Calculated properties

Formula & Symmetry & Case & Method & Remark & Result \\
\hline
Mg$_5$Ta$_3$N$_8$ & R$\bar{3}$m & neutral missing Ta atom (VTa), supercell size: 32 atoms, reference: pure elements & HSE & doubtful: it includes the strain energy of another functional's geometry & formation enthalpy 10.02 eV \\
(010)-oriented Cd$_2$HgO$_3$ surface & Imm2 & 10.8 Å slab & HSE & doubtful: it includes the strain energy of another functional's geometry & surface energy γ 0.76 J/m^2 \\
AgCu3 & P4/nmm & - & r²SCAN & - & density of states within about 0.2 eV of the Fermi energy 0.280 states/eV per atom \\
Co5Se8 & F-43m & (001) surface, 14.5 Å film & HSE & doubtful: it includes the strain energy of another functional's geometry & surface energy γ 0.35 J/m^2 \\
(100)-oriented TaPtNiCu surface & I$\bar{4}$m2 & 7.5 Å slab & SevenNet-0 (machine-learned potential) & - & surface energy γ 1.56 J/m^2 \\
Sc$_5$Ga$_2$N$_7$ & C2/m & - & r²SCAN & - & unit cell dimension a 9.959 Å; lattice parameter b 4.454 Å; unit cell dimension c 6.929 Å \\
ordered Ba$_{0.5}$Sr$_{0.5}$Ca$_2$PSb & I4mm & - & HSE & - & bulk modulus K 27 GPa \\
Ca$_2$Pt$_4$CuGe$_3$ & P$\bar{4}$m2 & - & BEEF-vdW & - & density of states within about 0.4 eV of the Fermi energy 0.489 states/eV per atom \\
(010)-oriented wolframite-type indium orthoniobate surface & - & 17.4 Å slab & GGA-PBEsol & - & surface energy γ 0.79 J/m^2 \\
Ag$_2$CuAl$_2$ & R3m & - & SevenNet-l3i5 (machine-learned potential) & without LO-TO splitting & highest optical phonon frequency at Γ 319 cm^-1 \\
(100)-oriented CaScSe$_2$ surface & P4/nmm & 9.9 Å slab & r²SCAN & doubtful & density of states within about 0.2 eV of the Fermi energy 0.613 states/eV per atom \\
HfV$_3$C$_4$ & R$\bar{3}$m & - & vdW-DF3-opt1 & - & density of states within about 0.2 eV of the Fermi energy 0.495 states/eV per atom \\